Calculated properties

Formula, Symmetry, Case, Functional, Remark, Result
LiF2H, P63/mmc, "neutral F vacancy, 32-atom cell, from the pure elements", DFT-HSE06, -, formation energy 6.53 eV
MgWRh6, P4/mmm, "Al substituting for Mg, 1 in 4", DFT-PBEsol, -, substitution energy -1.20 eV
Bi2O2Sr2Te3, #12, -, DFT-r2SCAN, -, calculated smallest direct gap 1.488 eV
Ca3AsP2, P-62m, "neutral Ca vacancy (site 1 of 2), 36-atom cell, from the pure elements", AM05, doubtful: it includes the strain energy of another functional's geometry, formation energy 3.91 eV
AgPt5Zn6, #65, "neutral missing Pt atom (site 2 of 3), 36-atom cell", BEEF-vdW, -, density of states within about 0.4 eV of the Fermi level 0.243 states/eV per atom
Na2PtS2, #36, -, DFT-PBEsol, -, volume 19.9 Å³ per atom
potassium manganese chloride, #2, "neutral missing Cl atom (site 3 of 3), 30-atom cell, from the pure elements", r²SCAN+rVV10, doubtful: it includes the strain energy of another functional's geometry, formation energy 4.45 eV
CuSeTe, #198, "(0 0 1) facet, 9.4 Å film", DFT-r2SCAN, -, surface energy 0.17 J/m²
Pd2PuSi2, #139, "(1 0 0) facet, 8.1 Å film", PBEsol+SOC, not the ground state, work function 4.10 eV
AuBa2Mg, #123, -, DFT-PBEsol, -, elastic constant C33 30.52 GPa; elastic constant C44 15.49 GPa; Poisson's ratio (Hill average) 0.288; longitudinal speed of sound in a polycrystal 2.642 km/s; transverse speed of sound in a polycrystal 1.443 km/s; elastic Debye temperature 147.3 K
CaF6Sb, #148, "(10-10) facet, 8.7 Å film", SG4, "doubtful: the cells may differ in a second way, such as a distortion that only some of them made, so their differences needn't come from the stated change", density of states within about 0.2 eV of the Fermi level 0.139 states/eV per atom
Pd2Pt3, #139, "(1 1 0) facet, 5.8 Å film", r²SCAN+SOC, -, work function 5.36 eV
ikunolite (Bi4S3), #166, -, r²SCAN+D3(BJ), -, density of states within about 0.4 eV of the Fermi level 0.171 states/eV per atom
KSe2Tl, #140, "(1 0 0) facet, 12.0 Å film", WC, -, electron affinity 4.28 eV
Pd3Se2, #63, "Cl incorporated on the Se sublattice (8-fold site), 1 in 12", r²SCAN+SOC, doubtful: it includes the strain energy of another functional's geometry, substitution energy 0.19 eV
Ag4SbSn, #123, "(1 1 0) facet, 5.2 Å film", DFT-HSE06, doubtful: it includes the strain energy of another functional's geometry, surface energy 0.40 J/m²